First-principles data

r2SCAN meta-GGA predicts that the La-Co-Ga compound LaCo5Ga7 (Imm2, orthorhombic) has an electric field gradient (EFG) V_zz at lanthanum nuclei of 7.31 ×10²¹ V/m², an EFG asymmetry parameter η at the La site of 0.36, an unsigned quadrupole coupling constant (QCC) of La of 36.4 MHz and a frequency of the uppermost La NQR line of 7.70 MHz.